DFT results

crystal; symmetry; system; theory; result
CaRuO4; I4_1; -; r2SCAN; "unit-cell edge length a 5.194 angstrom; length of lattice vector c 11.46 angstrom"
thorium(IV) nitride (Th3N4); R-3m; substitutional Y on the Th site (4-fold site), 1 in every 21 substituted; r2SCAN; "unit-cell edge length a 3.859 angstrom; length of lattice vector c 27.48 angstrom; mean dopant-site bond length (CN = 4) 2.298 angstrom; relative change in volume per atom -0.667 %"
Ti5Te4; I4/m; Ce substituting for Ti (12-fold site), 1 in 15; PBEsol; "unit-cell edge length a 10.19 angstrom; length of lattice vector c 3.635 angstrom; mean dopant-site bond length (CN = 12) 2.952 angstrom; relative change in volume per atom 1.580 %"
Hf2N2O; P2_1/m; substitutional Se on the N site (4-fold site), 1 in every 16 substituted; r2SCAN; "unit-cell edge length a 4.317 angstrom; length of lattice vector b 3.443 angstrom; length of lattice vector c 8.753 angstrom; mean dopant-site bond length (CN = 4) 2.569 angstrom; relative change in volume per atom 3.001 %"